First-principles data

Formula & Space group & System & Theory & Closest beryllium–oxygen distance, charge state -1 [Å] & Magnitude of the Be displacement from its lattice site for defect charge -1 [Å] \\
\hline
rhombohedral YOF & R-3m & beryllium-for-yttrium substitution & HSE & 1.60 & 1.04 \\